First-principles data

[DFT-PBE] goethite (HFeO2) (Pnma), -0.75% biaxial strain in the (001) plane (remark: not the ground state): highest spin magnetic moment among all atomic sites = 3.453 μ_B, mean in-plane stress (negative in compression) = -1.255 GPa [measured: unstrained HFeO2 (α (goethite), Pnma): ordered moment 4 μB (for Fe)]
[GLLB-SC] SiGe (Cm): calculated Eg = 0.6 eV [measured: Si0.5Ge0.5 (alloy, amorphous): optical gap 1.43 eV (film, hydrogenated a-Si,Ge:H, about 50 at.% Ge, magnetron sputtered, Tauc plot)]
[DFT (LDA)] ordered ZnS0.5Se0.5 (Cm), shear strain of +5.4% between the [001] and [010] directions: reciprocal of the direction-averaged inverse hole effective mass = 0.359 m_0, ΔE vs. the undeformed cell = 5.058 meV/atom, shear stress = 1.460 GPa
[rigid-ion Morse (force field)] ZnSnO3 (C2/m), -0.8% biaxial strain in the (100) plane: ΔE vs. the undeformed cell = 1.066 meV/atom, mean in-plane stress (negative in compression) = -1.767 GPa
[DFT (LDA)] InGaAl2P4 (Cm), -3% biaxial strain in the (001) plane: reciprocal of the direction-averaged inverse hole effective mass = 0.270 m_0
[DFT-PBEsol] WRe3B8 (Imm2), +1.2% biaxial strain in the (001) plane: cell length a = 2.926 Å, unit cell dimension b = 15.23 Å, c lattice constant = 4.983 Å, mass density = 12.40 g/cm³, average nearest-neighbor distance = 1.956 Å, minimum first-shell coordination distance d_min of Re = 2.238 Å
[DFT-PBE] SnGe2Se2Te (P-3m1) (remark: doubtful: the gap is so narrow that the bands may be crossed or inverted): calculated smallest direct gap = 0.072 eV
[DFT-PBEsol] zinc-blende ZnSe (F-43m), +1% biaxial strain in the (001) plane: ΔE vs. the undeformed cell = 0.972 meV/atom, mean in-plane stress (negative in compression) = 0.764 GPa
[WC] TaNbNi6 (Pmm2), +0.75% biaxial strain in the (100) plane: mean density of states in a window of roughly ±0.2 eV centred on EF = 0.660 states/eV per atom
[DFT-HSE06] ordered CuIn0.5Ga0.5O2 (P-3m1): calculated Eg = 1.9 eV
[DFT-PBE] ordered ZnIn0.5Al1.5O4 (Cm), uniaxial strain ∥ [100]: +1%: cell volume per atom = 11 Å^3/atom
[MACE-MPA-0 (machine-learned potential)] CuAl (Fd-3m) (remark: without LO-TO splitting): highest phonon wavenumber at q = 0 (without LO–TO splitting) = 319 1/cm